First-principles data

We ran RPBE on a single O adatom on Ta(110) (remark: not checked against measurements) and found that its adatom binding energy relative to the free atom (negative = bound) is -7.621 eV.

When a single Cu adatom on Rh(100) is calculated with r²SCAN+rVV10 (remark: this method missed its lab check on metal adatoms; the program warned about an electronic state), the adatom binding energy relative to the free atom (negative = bound) is -3.979 eV.

We ran RPBE on an isolated Ru adatom on a pseudomorphic Pt monolayer on W(110) (remark: the same calculation in r2SCAN+rVV10 missed its lab check on metal adatoms; the added element's arrangement is assumed) and found that its adatom binding energy relative to the free atom (negative = bound) is -3.470 eV.

We ran RPBE on an adsorbed Rh monomer on the half-monolayer (2×1) phase of O on Mo(110) (O in threefold hollow sites) (remark: the same calculation in r2SCAN+rVV10 missed its lab check on metal adatoms; the adatom is metastable, as it's lower once it enters or rearranges the surface) and found that its adatom binding energy relative to the free atom (negative = bound) is -4.128 eV.

We ran PBEsol on an isolated Ru adatom on Ir(111) under 1.5% biaxial compressive strain (remark: the same calculation in r2SCAN+rVV10 missed its lab check on metal adatoms) and found that its adatom binding energy relative to the free atom (negative = bound) is -5.509 eV.

When a single Mo adatom on Ru(0001) with a quarter monolayer of Cl is calculated with RPBE (remark: the same calculation in r2SCAN+rVV10 missed its lab check on metal adatoms; the added element's arrangement is assumed), the adatom binding energy relative to the free atom (negative = bound) is -5.372 eV.

We ran rev-vdW-DF2 on a single Ru adatom on bare CoSi2(111), ending in a Si-Co-Si trilayer (remark: the same calculation in r2SCAN+rVV10 missed its lab check on metal adatoms; functionals disagree on its spin) and found that its adatom binding energy relative to the free atom (negative = bound) is -7.139 eV.

We ran RPBE on an isolated Ru adatom on Co(0001) (remark: the same calculation in r2SCAN+rVV10 missed its lab check on metal adatoms) and found that its adatom binding energy relative to the free atom (negative = bound) is -4.182 eV.

When atomic Si on single-layer graphene (isolated adatom) is calculated with r²SCAN+rVV10 (remark: not checked against measurements), the adatom binding energy relative to the free atom (negative = bound) is -0.541 eV.

When an isolated B adatom on Cu(111) is calculated with r²SCAN+rVV10 (remark: not checked against measurements), the adatom binding energy relative to the free atom (negative = bound) is -4.257 eV.

We ran r²SCAN+rVV10 on a single Al adatom on monolayer MoS2 (remark: this method missed its lab check on metal adatoms; may depend on the cell and k-mesh) and found that its adatom binding energy relative to the free atom (negative = bound) is -1.529 eV.